Computed values

Formula; Theory; Remark; Share of the lowest empty state on In [%]; Share of the lowest empty state on Mg [%]; Share of the lowest empty state on Zn [%]; Share of the lowest empty state on O [%]
amorphous indium-magnesium-zinc oxide with a cation ratio of In:Mg:Zn = 3:1:2; DFT-HSE06; "a learned potential made the glass; not checked against measurements"; 31; 4; 14; 51